Calculated properties

Ti$_2$ZrO$_6$ (Cm) by DFT-r2SCAN → mean Bader effective charge Q$_B$ of Zr 2.74 e, mean Bader effective charge Q$_B$ of Ti 2.34 e, mean Bader effective charge Q$_B$ of O -1.24 e
CuNbO3 (P-1) by DFT-r2SCAN → mean Bader effective charge Q$_B$ of Cu 0.83 e, mean Bader effective charge Q$_B$ of Nb 2.77 e, mean Bader effective charge Q$_B$ of O -1.20 e
Fe$_2$TaY (P4/mmm) by DFT-r2SCAN → mean Bader effective charge Q$_B$ of Y 1.39 e, mean Bader effective charge Q$_B$ of Ta 0.75 e, mean Bader effective charge Q$_B$ of Fe -1.07 e
InPdTi$_2$ (P2$_1$/m) by DFT-r2SCAN → mean Bader effective charge Q$_B$ of Ti 1.02 e, mean Bader effective charge Q$_B$ of Pd -1.44 e, mean Bader effective charge Q$_B$ of In -0.60 e
PmO(OH) (P21/m) by DFT-r2SCAN → mean Bader effective charge Q$_B$ of Pm 2.20 e, mean Bader effective charge Q$_B$ of O -1.37 e, mean Bader effective charge Q$_B$ of H 0.55 e
TiRuAs (Ima2) by DFT-r2SCAN → mean Bader effective charge Q$_B$ of Ti 1.44 e, mean Bader effective charge Q$_B$ of Ru -0.55 e, mean Bader effective charge Q$_B$ of As -0.90 e
RuFeCrGe (F$\bar{4}$3m) by DFT-r2SCAN → mean Bader effective charge Q$_B$ of Cr 0.85 e, mean Bader effective charge Q$_B$ of Fe -0.08 e, mean Bader effective charge Q$_B$ of Ru -0.80 e, mean Bader effective charge Q$_B$ of Ge 0.03 e
Sc2RuAu (P4/mmm) by DFT-r2SCAN → mean Bader effective charge Q$_B$ of Sc 1.56 e, mean Bader effective charge Q$_B$ of Ru -1.69 e, mean Bader effective charge Q$_B$ of Au -1.43 e
Ru$_2$NiZr$_3$ (P4/mmm) by DFT-r2SCAN → mean Bader effective charge Q$_B$ of Zr 1.49 e, mean Bader effective charge Q$_B$ of Ni -1.30 e, mean Bader effective charge Q$_B$ of Ru -1.58 e
C$_6$H$_{14}$N$_8$O$_{10}$S (C2/c) by r²SCAN+rVV10 → mean Bader effective charge Q$_B$ of C 1.56 e, mean Bader effective charge Q$_B$ of H 0.59 e, mean Bader effective charge Q$_B$ of O -1.31 e, mean Bader effective charge Q$_B$ of N -1.08 e, mean Bader effective charge Q$_B$ of S 4.07 e
Ga$_2$CuPd$_9$ (P4/mmm) by DFT-r2SCAN → mean Bader effective charge Q$_B$ of Pd -0.19 e, mean Bader effective charge Q$_B$ of Cu 0.31 e, mean Bader effective charge Q$_B$ of Ga 0.70 e
Ni$_2$MoV (P4/mmm) by DFT-r2SCAN → mean Bader effective charge Q$_B$ of V 0.95 e, mean Bader effective charge Q$_B$ of Mo 0.23 e, mean Bader effective charge Q$_B$ of Ni -0.59 e
Nd₂AuP₂O (C2/m) by DFT-r2SCAN → mean Bader effective charge Q$_B$ of Nd 1.91 e, mean Bader effective charge Q$_B$ of Au -0.54 e, mean Bader effective charge Q$_B$ of P -0.94 e, mean Bader effective charge Q$_B$ of O -1.39 e
In$_2$YSr (P4/mmm) by DFT-r2SCAN → mean Bader effective charge Q$_B$ of Sr 1.24 e, mean Bader effective charge Q$_B$ of Y 1.47 e, mean Bader effective charge Q$_B$ of In -1.35 e
Ca2CrSbO6 (P21/c) by r²SCAN+U → mean Bader effective charge Q$_B$ of Ca 1.60 e, mean Bader effective charge Q$_B$ of Cr 1.91 e, mean Bader effective charge Q$_B$ of Sb 3.06 e, mean Bader effective charge Q$_B$ of O -1.36 e
GaAuPdSc (F$\bar{4}$3m) by DFT-r2SCAN → mean Bader effective charge Q$_B$ of Sc 1.65 e, mean Bader effective charge Q$_B$ of Pd -0.82 e, mean Bader effective charge Q$_B$ of Au -1.14 e, mean Bader effective charge Q$_B$ of Ga 0.30 e
Cu$_5$Pd$_3$ (Cmmm) by DFT-r2SCAN → mean Bader effective charge Q$_B$ of Pd -0.31 e, mean Bader effective charge Q$_B$ of Cu 0.19 e
Ga$_2$PoSe$_4$ (I4/m) by r²SCAN+rVV10 → mean Bader effective charge Q$_B$ of Ga 1.06 e, mean Bader effective charge Q$_B$ of Po 0.62 e, mean Bader effective charge Q$_B$ of Se -0.69 e
BaBi2CoO2(PO4)2 (P21/c) by r²SCAN+U → mean Bader effective charge Q$_B$ of Ba 1.69 e, mean Bader effective charge Q$_B$ of Bi 2.02 e, mean Bader effective charge Q$_B$ of Co 1.47 e, mean Bader effective charge Q$_B$ of P 3.86 e, mean Bader effective charge Q$_B$ of O -1.49 e
PtSc$_2$Ge (P2$_1$/m) by DFT-r2SCAN → mean Bader effective charge Q$_B$ of Sc 1.63 e, mean Bader effective charge Q$_B$ of Pt -2.00 e, mean Bader effective charge Q$_B$ of Ge -1.26 e
CuNi$_6$Fe$_5$ (Cmmm) by DFT-r2SCAN → mean Bader effective charge Q$_B$ of Fe 0.37 e, mean Bader effective charge Q$_B$ of Ni -0.29 e, mean Bader effective charge Q$_B$ of Cu -0.11 e
Ag15In4Sn (P4/mmm) by DFT-r2SCAN → mean Bader effective charge Q$_B$ of Ag -0.13 e, mean Bader effective charge Q$_B$ of In 0.44 e, mean Bader effective charge Q$_B$ of Sn 0.25 e
PrB3O6 (C2/c) by DFT-r2SCAN → mean Bader effective charge Q$_B$ of Pr 2.36 e, mean Bader effective charge Q$_B$ of B 2.44 e, mean Bader effective charge Q$_B$ of O -1.61 e
Ba4AgBi3O12 (Im-3m) by DFT-r2SCAN → mean Bader effective charge Q$_B$ of Ag 1.01 e, mean Bader effective charge Q$_B$ of Ba 1.62 e, mean Bader effective charge Q$_B$ of Bi 2.47 e, mean Bader effective charge Q$_B$ of O -1.24 e